Simulation summary

pristine ruthenium (0001) substrate, surface Ru atom (bonded to 9 Ru, and to S of the adsorbate; level with the adsorbate-free surface's top heavy atom; one of 2 alike) beside the adsorbed product of the step EtSH → SEt* + H* (EtSH dissociates at a bond to H), surface coverage 0.99 nm⁻²
functional: RPBE ΔSCF on r2SCAN+rVV10 geometries
remark: its lab check passed, but had no case like this; the product may have lower forms
binding energy E$_{b}$ of the ruthenium 3d5/2 level with respect to the Fermi energy after calibration to one experimental line: 279.73 eV
Ru 3d5/2 core-level shift with respect to the substrate line: -0.27 eV

gaseous InCl3(PMe3)⁺, doublet, in loosely held pieces, cation of: trichloro(trimethylphosphine)indium
functional: ωB97X-D3(BJ)
closest In-Cl distance: 2.249 Å
internuclear separation R(In–P): 4.052 Å